{"formula": "CaF2", "sg": "Fm-3m", "case": "interstitial O", "xc": "HSE06 hybrid DFT", "nearest-neighbour distance d_NN of O (neighbour: F), charge +2 [Å]": 1.40, "nearest-neighbour distance d_NN of O (neighbour: F), charge +1 [Å]": 1.38, "nearest-neighbour distance d_NN of O (neighbour: F), charge 0 [Å]": 1.44}
{"formula": "rutile MgF2", "sg": "P42/mnm", "case": "interstitial O", "xc": "DD-RSH-CAM", "nearest-neighbour distance d_NN of O (neighbour: F), charge +2 [Å]": 1.79, "nearest-neighbour distance d_NN of O (neighbour: F), charge +1 [Å]": 1.32, "nearest-neighbour distance d_NN of O (neighbour: F), charge 0 [Å]": 1.38, "nearest-neighbour distance d_NN of O (neighbour: Mg), charge -1 [Å]": 1.99}